{"formula": "hexagonal NTa", "sg": "P-62m, No. 189", "case": "C_i, another low site, C takes a site of N and pushes that atom out, C next to 5 Ta, host N displaced off the lattice sites, 0.02 Å from the nearest ideal N site, displaced host atom 3.9 Å away", "xc": "DFT (r2SCAN)", "nearest C–Ta separation [Å]": 2.07}